{"formula": "Gd2S3-type yttria", "xc": "GGA-PBEsol", "E − E(Ia-3) [meV/atom]": 89.53}